CaFeIrGe2 (I-4m2)
functional: DFT (LDA)
remark: without LO-TO splitting
highest zone-center phonon: 293 cm⁻¹

CB4Cl6O (R3m, No. 160), under 4 GPa
functional: HSE06+D3
change in volume: -22.40 %